[mTASK] Bi2S2Te (space group R3m): theoretical direct band gap = 1.629 eV